crystal & case & method & remark & energetically favoured charge state with EF at the top of the GaAs valence band [e] & stable charge state for the Fermi level at the GaAs conduction band minimum [e] \\
\hline
an As dangling bond (backed by two Ga and one Al) near the interface of Al2O3 on As-terminated GaAs(001) & 1.0 Å into the GaAs from interface 2, the lower As-terminated (001) face of GaAs against Al2O3 & HISS & one site in one model; shallow levels aren't counted & 1 & -1 \\